Simulation summary

Within strained cells' stresses (r2SCAN), spinel ZnIn2O4 (space group Fd-3m) is found to have an AMSET input longitudinal modulus of 243 GPa.
Within r2SCAN meta-GGA, tetragonal Sr4CaSi3 (space group #140) is found to have a ΔH_f of -0.51 eV atom⁻¹.
The (1 0 0) surface plane of monoclinic MnO(SeO4) (space group #15) was studied in r2SCAN meta-GGA, where its E_surf equals 0.55 J/m².
TlV3O8 (space group P21/m) was studied in r2SCAN meta-GGA, where its crystal density equals 4.92 g/cm3, its energy relative to competing phases equals -5 meV/atom and its E_coh per atom equals 5.57 eV atom⁻¹.
Sr2PdO3 (space group Immm) was studied in r2SCAN+rVV10, without spin-orbit coupling, over all directions, where its electron effective mass equals 0.52 m_0.
Ti2Ni-type Mg2Pd was studied in r2SCAN meta-GGA, where its spectral bandwidth of optical hyperbolicity equals 0.00 eV, its minimum principal-axis plasma energy ħω_p,min equals 4.45 eV, its plasma frequency anisotropy ω_p,mid/ω_p,max along the principal axes equals 1 and its polarization-dependent reflectance difference (633 nm) equals 0 points.
Within Boltzmann equation in PBEsol, tetragonal Al2BiSb (space group #122) (temperature: 300) is found to have a PBEsol-BTE ⟨κ_lat⟩ at 300 K of 12.58 W/m-K, a PBEsol Boltzmann-transport lattice thermal conductivity κ_l along the lowest-κ direction at 300 K of 11.32 W/m-K, a ratio of κ_ph in the most conductive direction to that in the least conductive (300 K, Boltzmann equation, PBEsol) of 1.17, a mean relative phonon linewidth at 300 K (BTE, PBEsol) of 0.43 % and an interband tunnelling share of κ_lat at 300 K (Boltzmann equation, PBEsol functional) of 0.66 %.
hexagonal YZrB4 (space group #191) was studied in anisotropic Eliashberg theory in r2SCAN, where its anisotropic Eliashberg Tc with the r2SCAN functional (incl. SOC correction, if any) equals 0.0 K.
trigonal CaGe4O9 (space group #150) was studied in r2SCAN, averaged at 300 K, over all directions, where its avg. m_h* equals 11.75 m_0.
Within Boltzmann equation in r2SCAN+U, monoclinic CoSn(PO4)2 (space group #11) is found to have a κ_C/(κ_P + κ_C) at T = 300 K (r2SCAN+U phonon BTE) of 4.32 % and an average phonon linewidth-to-frequency ratio at 300 K from the Boltzmann transport equation with r2SCAN+U of 1.60 %.
The (0 0 1) surface plane of tetragonal Y4ThN5 (space group #87) was studied in r2SCAN meta-GGA, where its E_surf equals 1.13 J/m².
rhombohedral AlGeTe (space group #166) was studied in Boltzmann equation in the hybrid HSE06+D3, where its lattice thermal conductivity anisotropy ratio κ_max/κ_min at 300 K (BTE, HSE06) equals 7.33, its proportion of lattice thermal conductivity due to interband phonon tunnelling at 300 K (Boltzmann transport, HSE06) equals 0.28 %, its average phonon linewidth as a percentage of frequency at 300 K from a BTE calculation at the HSE06 level equals 0.38 %, its HSE06 Boltzmann-transport lattice thermal conductivity κ_l along the poorest-conducting direction at 300 K equals 3.44 W/m-K and its Tr(κ_ph)/3 at 300 K at the HSE06 level equals 17.96 W/m-K.